DFT results

Calculations on CH3CH2CH2CH3 on Al-terminated RuAl(100) with optB88-vdW//rev-vdW-DF2 (remark: the same calculation in rev-vdW-DF2 missed its lab check on binding energies) yield a harmonic Gibbs free energy of adsorption at 10 Pa and 200 °C of 0.66 eV, a harmonic Gibbs free energy of adsorption at 10 Pa and 300 °C of 0.89 eV and a harmonic Gibbs free energy of adsorption at 10 Pa and 400 °C of 1.11 eV.

With r2SCAN+rVV10//rev-vdW-DF2, we obtain for Al(acac)(CH3)2 adsorbed on Al/Rh-terminated RhAl(110) (acac: acetylacetonate) (remark: the same calculation in rev-vdW-DF2 missed its lab check on binding energies) a harmonic Gibbs free energy of adsorption at 10 Pa and 200 °C of -0.21 eV, a harmonic Gibbs free energy of adsorption at 10 Pa and 300 °C of 0.15 eV and a harmonic Gibbs free energy of adsorption at 10 Pa and 400 °C of 0.50 eV.

Calculations on adsorbed cyclo[C(CH2)CHCHCHCH] on the Si-terminated PtSi(011) surface (axes b < a < c) with optB88-vdW//rev-vdW-DF2 (remark: the same calculation in rev-vdW-DF2 missed its lab check on binding energies) yield a harmonic Gibbs free energy of adsorption at 10 Pa and 200 °C of -1.33 eV, a harmonic Gibbs free energy of adsorption at 10 Pa and 300 °C of -1.05 eV and a harmonic Gibbs free energy of adsorption at 10 Pa and 400 °C of -0.76 eV.

Calculations on Ru(PhEt)(chd) adsorbed on Ru(10-15) (PhEt: ethylbenzene, chd: 1,3-cyclohexadiene) with optB88-vdW//rev-vdW-DF2 (remark: the same calculation in rev-vdW-DF2 missed its lab check on binding energies; a bond is so stretched that an adsorbate may be little more than its pieces; some starts fell apart, so it may be short-lived) yield a harmonic Gibbs free energy of adsorption at 10 Pa and 200 °C of -4.00 eV, a harmonic Gibbs free energy of adsorption at 10 Pa and 300 °C of -3.69 eV and a harmonic Gibbs free energy of adsorption at 10 Pa and 400 °C of -3.39 eV.

Calculations on Pt(acac)2 adsorbed on Pt(111) (acac: acetylacetonate) with r2SCAN+rVV10//rev-vdW-DF2 (remark: the same calculation in rev-vdW-DF2 missed its lab check on binding energies) yield a harmonic Gibbs free energy of adsorption at 10 Pa and 200 °C of -1.58 eV, a harmonic Gibbs free energy of adsorption at 10 Pa and 300 °C of -1.25 eV and a harmonic Gibbs free energy of adsorption at 10 Pa and 400 °C of -0.91 eV.

With optB88-vdW//rev-vdW-DF2, we obtain for adsorbed HCp on the (110) surface of CoSi2 terminated by both cobalt and silicon (remark: the same calculation in rev-vdW-DF2 missed its lab check on binding energies) a harmonic Gibbs free energy of adsorption at 10 Pa and 200 °C of -0.08 eV, a harmonic Gibbs free energy of adsorption at 10 Pa and 300 °C of 0.21 eV and a harmonic Gibbs free energy of adsorption at 10 Pa and 400 °C of 0.50 eV.

Calculations on adsorbed CH3Cl on Si-terminated C54-TiSi2(111) with r2SCAN+rVV10//rev-vdW-DF2 (remark: the same calculation in rev-vdW-DF2 missed its lab check on binding energies) yield a harmonic Gibbs free energy of adsorption at 10 Pa and 200 °C of 0.75 eV, a harmonic Gibbs free energy of adsorption at 10 Pa and 300 °C of 0.97 eV and a harmonic Gibbs free energy of adsorption at 10 Pa and 400 °C of 1.18 eV.

With rev-vdW-DF2, we obtain for CH3NC(CH3)NCH2* on Al-terminated θ-CuAl2(001) (remark: this method missed its lab check on binding energies) a harmonic Gibbs free energy of adsorption at 10 Pa and 200 °C of -1.97 eV, a harmonic Gibbs free energy of adsorption at 10 Pa and 300 °C of -1.67 eV and a harmonic Gibbs free energy of adsorption at 10 Pa and 400 °C of -1.37 eV.

With r2SCAN+rVV10//rev-vdW-DF2, we obtain for cyclo[CH2CH2CH2CH2CH2CH2]* on Mo(321) (remark: the same calculation in rev-vdW-DF2 missed its lab check on binding energies) a harmonic Gibbs free energy of adsorption at 10 Pa and 200 °C of 0.28 eV, a harmonic Gibbs free energy of adsorption at 10 Pa and 300 °C of 0.51 eV and a harmonic Gibbs free energy of adsorption at 10 Pa and 400 °C of 0.74 eV.

Calculations on Al(N(CH3)2)2(acetylacetonate) adsorbed on NiAl(110) with mixed Al–Ni termination (acac: acetylacetonate) with optB88-vdW//rev-vdW-DF2 (remark: the same calculation in rev-vdW-DF2 missed its lab check on binding energies) yield a harmonic Gibbs free energy of adsorption at 10 Pa and 200 °C of -0.57 eV, a harmonic Gibbs free energy of adsorption at 10 Pa and 300 °C of -0.24 eV and a harmonic Gibbs free energy of adsorption at 10 Pa and 400 °C of 0.09 eV.

Calculations on CH3NC(CH3)NCH2 adsorbed on Ir(111) with rev-vdW-DF2 (remark: this method missed its lab check on binding energies) yield a harmonic Gibbs free energy of adsorption at 10 Pa and 200 °C of -1.77 eV, a harmonic Gibbs free energy of adsorption at 10 Pa and 300 °C of -1.46 eV and a harmonic Gibbs free energy of adsorption at 10 Pa and 400 °C of -1.16 eV.

With r2SCAN+rVV10//rev-vdW-DF2, we obtain for Si(CH3)3(OCH(CH2N(CH3)2)(CH3)) adsorbed on Ni(111) (remark: the same calculation in rev-vdW-DF2 missed its lab check on binding energies) a harmonic Gibbs free energy of adsorption at 10 Pa and 200 °C of -0.25 eV, a harmonic Gibbs free energy of adsorption at 10 Pa and 300 °C of 0.05 eV and a harmonic Gibbs free energy of adsorption at 10 Pa and 400 °C of 0.36 eV.

With rev-vdW-DF2, we obtain for N2 on Si-terminated Mo5Si3(110) (remark: this method missed its lab check on binding energies) a harmonic Gibbs free energy of adsorption at 10 Pa and 200 °C of 0.63 eV, a harmonic Gibbs free energy of adsorption at 10 Pa and 300 °C of 0.85 eV and a harmonic Gibbs free energy of adsorption at 10 Pa and 400 °C of 1.08 eV.

Calculations on Al(CH3)2F adsorbed on Rh(111) with RPBE//rev-vdW-DF2 (remark: the same calculation in rev-vdW-DF2 missed its lab check on binding energies; some starts fell apart, so it may be short-lived) yield a harmonic Gibbs free energy of adsorption at 10 Pa and 200 °C of 0.63 eV, a harmonic Gibbs free energy of adsorption at 10 Pa and 300 °C of 0.90 eV and a harmonic Gibbs free energy of adsorption at 10 Pa and 400 °C of 1.16 eV.

Calculations on Al(CH2CHCH2)Cl2(ads) on IrAl(110) with Al/Ir termination with optB88-vdW//rev-vdW-DF2 (remark: the same calculation in rev-vdW-DF2 missed its lab check on binding energies) yield a harmonic Gibbs free energy of adsorption at 10 Pa and 200 °C of -1.24 eV, a harmonic Gibbs free energy of adsorption at 10 Pa and 300 °C of -0.93 eV and a harmonic Gibbs free energy of adsorption at 10 Pa and 400 °C of -0.62 eV.

With r2SCAN+rVV10//rev-vdW-DF2, we obtain for adsorbed HCHO on the silicon-terminated (210) surface of HfSi (indexed with b < c < a) (remark: the same calculation in rev-vdW-DF2 missed its lab check on binding energies) a harmonic Gibbs free energy of adsorption at 10 Pa and 200 °C of -0.79 eV, a harmonic Gibbs free energy of adsorption at 10 Pa and 300 °C of -0.53 eV and a harmonic Gibbs free energy of adsorption at 10 Pa and 400 °C of -0.28 eV.

With r2SCAN+rVV10//rev-vdW-DF2, we obtain for adsorbed SiH3OCH(CH2N(CH3)2)(CH3) on the (111) surface of copper (remark: the same calculation in rev-vdW-DF2 missed its lab check on binding energies; some starts fell apart, so it may be short-lived) a harmonic Gibbs free energy of adsorption at 10 Pa and 200 °C of 0.44 eV, a harmonic Gibbs free energy of adsorption at 10 Pa and 300 °C of 0.69 eV and a harmonic Gibbs free energy of adsorption at 10 Pa and 400 °C of 0.94 eV.

Calculations on AlCl on Al-terminated Al3Ta(110) with rev-vdW-DF2 (remark: this method missed its lab check on binding energies; some starts fell apart, so it may be short-lived) yield a harmonic Gibbs free energy of adsorption at 10 Pa and 200 °C of -0.30 eV, a harmonic Gibbs free energy of adsorption at 10 Pa and 300 °C of -0.07 eV and a harmonic Gibbs free energy of adsorption at 10 Pa and 400 °C of 0.17 eV.

Calculations on Si2Cl6 adsorbed on Si/Ti-terminated Ti5Si3(0001) with optB88-vdW//rev-vdW-DF2 (remark: the same calculation in rev-vdW-DF2 missed its lab check on binding energies; the program warned about an electronic state; some starts fell apart, so it may be short-lived) yield a harmonic Gibbs free energy of adsorption at 10 Pa and 200 °C of 0.12 eV, a harmonic Gibbs free energy of adsorption at 10 Pa and 300 °C of 0.38 eV and a harmonic Gibbs free energy of adsorption at 10 Pa and 400 °C of 0.64 eV.

Calculations on cyclo[CH(SiCl3)CHCHCHCH] adsorbed on Sc/Si-terminated ScSi(010) (axes c < a < b) with r2SCAN+rVV10//rev-vdW-DF2 (remark: the same calculation in rev-vdW-DF2 missed its lab check on binding energies; some starts fell apart, so it may be short-lived) yield a harmonic Gibbs free energy of adsorption at 10 Pa and 200 °C of -0.57 eV, a harmonic Gibbs free energy of adsorption at 10 Pa and 300 °C of -0.29 eV and a harmonic Gibbs free energy of adsorption at 10 Pa and 400 °C of -0.02 eV.

Calculations on C2H2* on mixed Ru/Si-terminated RuSi(110) (CsCl structure) with rev-vdW-DF2 (remark: this method missed its lab check on binding energies) yield a harmonic Gibbs free energy of adsorption at 10 Pa and 200 °C of -0.57 eV, a harmonic Gibbs free energy of adsorption at 10 Pa and 300 °C of -0.31 eV and a harmonic Gibbs free energy of adsorption at 10 Pa and 400 °C of -0.04 eV.

Calculations on SiCl4 adsorbed on the W(110) surface with rev-vdW-DF2 (remark: this method missed its lab check on binding energies) yield a harmonic Gibbs free energy of adsorption at 10 Pa and 200 °C of 0.59 eV, a harmonic Gibbs free energy of adsorption at 10 Pa and 300 °C of 0.82 eV and a harmonic Gibbs free energy of adsorption at 10 Pa and 400 °C of 1.05 eV.

Calculations on CH3CH2CH3 adsorbed on Al-terminated Al3Ti(110) with optB88-vdW//rev-vdW-DF2 (remark: the same calculation in rev-vdW-DF2 missed its lab check on binding energies) yield a harmonic Gibbs free energy of adsorption at 10 Pa and 200 °C of 0.72 eV, a harmonic Gibbs free energy of adsorption at 10 Pa and 300 °C of 0.92 eV and a harmonic Gibbs free energy of adsorption at 10 Pa and 400 °C of 1.13 eV.

With rev-vdW-DF2, we obtain for AlH2(iPr-amd) adsorbed on Al/Co-terminated CoAl(110) (iPr-amd: N,N'-diisopropylacetamidinate) (remark: this method missed its lab check on binding energies) a harmonic Gibbs free energy of adsorption at 10 Pa and 200 °C of -2.50 eV, a harmonic Gibbs free energy of adsorption at 10 Pa and 300 °C of -2.21 eV and a harmonic Gibbs free energy of adsorption at 10 Pa and 400 °C of -1.92 eV.